elemental silicon, Sb–Se complex (Sb_Si–Se_Si), charge +1, atom: Se with 3 Si at 2.40 Å, part of the defect by r2SCAN ΔSCF (remark: such values missed their lab check, which had only other elements; one k-point can split like atoms by about 0.3 eV) => Se 3d initial-state CLS vs. Se_Si (q = 0) -0.09 eV
gas-phase reaction PH2(CF3) → PH + CHF3 by r2SCAN-D4//ωB97M-V (remark: not checked against measurements; the program warned about an electronic state; the products need a change of spin) => ΔH‡_298K for a single step 292.7 kJ/mol
wurtzite AlN with Zn on 8.33% of the cation sites and Ti on 8.33% of the cation sites, (0001) film at -2% biaxial strain, one quasi-random Al40Zn4Ti4N48 cell by DFT-r2SCAN (remark: the same calculation in r2SCAN+rVV10 missed its lab check) => kt² 4.0 %
hydrogenated amorphous silicon-carbon alloy (a-SiC:H) with 42 at.% H (model composition Si40C44H60), reaction Si-C + H2O → Si-OH + H-C of one molecule with one Si-C bond, at one 1.88 Å bond picked as typical, with the attacked Si bonded to 4 C, and the leaving C to 2 H and 2 Si at angles of 107°, 108° and 111° to the bond, at the transition state by r2SCAN+rVV10 (remark: the glass is a bond-switching model) => Bader atomic charge Q of the attacked silicon centre 2.74 e, AIM charge on the departing carbon atom -1.26 e, Bader charge on the O atom of the molecule -1.31 e, net Bader charge on the transferring H 0.40 e
a-InGaZnO4 cooled at a rate of 3 × 10¹² K/s, O atom (bonded to 2 In and 1 Ga; 2.64 Å from the defect) at interstitial H (charge -1; as H on metal; nearest metals In at 1.9 Å, In at 2.0 Å, Ga at 2.7 Å, Ga at 2.8 Å and Zn at 3.0 Å) by DFT-r2SCAN (remark: such values missed their lab check; a learned potential made the glass; usually not the lowest form at this charge) => electric quadrupole coupling constant C_Q of the O-17 nucleus 4.93 MHz, quadrupolar asymmetry parameter ηQ 0.24
antiparallel bilayer ZrSe2 with AbC AcB stacking, under +2% biaxial strain, stacking listed bottom to top, anions in uppercase by r2SCAN+rVV10 (remark: not checked against measurements) => theoretical VBM–CBM gap 1.0 eV
free-OH-terminated a-SiO2 with 0.7 HCl/nm² adsorbed (rearranged structure), 1.45 nm² slab cell by r2SCAN+rVV10 (remark: a rebuilt layer, which a real surface needn't reach; one patch of a glass that a learned potential made) => average Bader charge on added H atoms coordinated to 1 O 0.62 e, mean H-O bond length for added hydrogen bonded to 1 O 0.965 Å
the gas-phase dissociation MeCH=NH → CH2CHNH + H, parent molecule: ethanimine by B2GP-PLYP-D3(BJ)//ωB97X-D3(BJ) (remark: not checked against measurements) => bond strength (BDE, 0 K) 3.87 eV